With r²SCAN, we obtain for La3In2Ga4 (space group C2/m) a compression modulus of 65 GPa.

With r²SCAN, we obtain for Sr2(HF)2(HF2)2(PF6)F (space group P4_122) a compression modulus of 36 GPa.

With r²SCAN, we obtain for CrFeAl2 (space group Fm-3m) a compression modulus of 127 GPa.

With r²SCAN, we obtain for Zr3Cu3O (space group Fd-3m) a compression modulus of 155 GPa.

Calculations on ordered Ba0.75Ca0.25Se (space group P4/mmm) with r²SCAN+rVV10 yield a compression modulus of 42 GPa.

With r²SCAN+rVV10, we obtain for InTa2Se4 (space group Imm2) a compression modulus of 49 GPa.

With r²SCAN, we obtain for Sr6MgPd (space group Amm2) a compression modulus of 14 GPa.

With r²SCAN+rVV10, we obtain for ordered MgTe0.75S0.25 (space group Pmn2_1) a compression modulus of 43 GPa.

With r²SCAN, we obtain for MgPd8Ga2 (space group C2/m) a compression modulus of 153 GPa.

Calculations on LaScSi (space group I4/mmm) with r²SCAN yield a compression modulus of 65 GPa.

With r²SCAN, we obtain for TaNbMnRu (space group P4mm) a compression modulus of 253 GPa.

With r²SCAN, we obtain for Pd2PtAu (space group P4/mmm) a compression modulus of 193 GPa.

With r²SCAN, we obtain for Ca2Zn3Ga (space group Cm) a compression modulus of 52 GPa.

With r²SCAN, we obtain for Y4AgIn (space group P4/mmm) a compression modulus of 55 GPa.

With r²SCAN+rVV10, we obtain for C24H30Cd2N2O10 (space group P-1) a compression modulus of 20 GPa.

With r²SCAN, we obtain for WZnAl2 (space group I4/mmm) a compression modulus of 165 GPa.